DFT results

Task: estimate the r²SCAN+rVV10 result for the reaction C2H5* + H* → C2H6(g) (recombinative desorption) at two bonded surface atoms (Ga-C2H5 and As-H) on otherwise bare GaAs(110) (slab model with a 1.35 nm² lateral cell).
Answer: d(C–H) at the TS (bond formed) 1.61 Å, d(Ga–C) at the TS (bond cleaved) 2.15 Å, d(As–H) at the TS (bond cleaved) 1.83 Å and lower bound on the magnitude of the imaginary frequency at the transition state 1105 cm^-1